Simulation summary

1. fluorinated monoclinic HfO2(001), with 7.6 bridging F per nm², surface Hf atom (bonded to 4 O and 2 F, and to O of the adsorbate; 1.0 Å below the adsorbate-free surface's top heavy atom) beside intact adsorbed MeOH, coverage 0.95 per nm²: HSE06 ΔSCF on r2SCAN+rVV10 geometries (remark: its lab check passed, but had no case like this; one of several forms of this termination; the surface is metastable, as it has a lower form; less sure for a transition metal in a compound) core-level Hf 4f7/2 binding-energy shift (relative to the substrate's own line) 0.16 eV
2. α-cristobalite SiO2(101) with 2.4 OSiMe3 and 2.4 OH per nm², Hf atom (bonded to 4 F, and to O of the surface) of intact adsorbed HfF4, coverage 0.61 per nm²: PBEsol ΔSCF on r2SCAN+rVV10 geometries (remark: not checked against measurements; one of several forms of this termination; less sure for a transition metal in a compound) core-level Hf 4f7/2 binding-energy shift (relative to Hf bonded to 4 F in gaseous HfF4) -2.26 eV